Calculated properties

compound; case; functional; remark; log10 of the rate constant in cm³ molecule⁻¹ s⁻¹ (100 °C, high-pressure limit); log10 of the rate constant in cm³ molecule⁻¹ s⁻¹ (200 °C, high-pressure limit); log10 of the rate constant in cm³ molecule⁻¹ s⁻¹ (300 °C, high-pressure limit); log10 of the rate constant in cm³ molecule⁻¹ s⁻¹ (400 °C, high-pressure limit)
gas-phase abstraction Rh(EtCp)(cod) + H → Rh(cyclo[CH2CH2CHCHCH2CHCHCH])(EtCp) + H2; cod: 1,5-cyclooctadiene; transition-state theory with Eckart tunneling on ωB97M-V//ωB97X-D3(BJ); not checked against measurements; -13.0; -12.5; -12.2; -12.0